compound	system	method	⁷Li isotropic hyperfine coupling constant [MHz]	lithium-7 axial hyperfine parameter (A∥ − a_iso)/2 [MHz]	quadrupole coupling constant χ(⁷Li) [MHz]	Voronoi atomic spin population ρ [electrons]
wurtzite gallium mononitride	pair made of a Li dopant on a Ga site and the Li interstitial, charge +1, spin 1, about Cs symmetry, nucleus: Li with 4 N at 1.96 to 2.15 Å, 1 Li at 2.09 Å and 3 Ga at 2.48 to 2.51 Å, part of the defect, 2.0 Å from the atom with the most spin	PBEsol on HSE06 geometries	3.70	1.19	0.16	0.023